DFT results

Crystal, Symmetry, System, Method, Result
WBi, Pnma, -, r2SCAN+rVV10, net magnetization 0.00 μB/atom
RbK2LiGe2Si2, Pnma, (101) surface, DFT (r2SCAN), surface energy per unit area 0.32 J/m2
Ta2NiH3, Cc, -, DFT (r2SCAN), net magnetization 0.00 μB/atom
B2 TiBe (2 1 1) surface, -, -, DFT (r2SCAN), surface energy per unit area 2.75 J/m2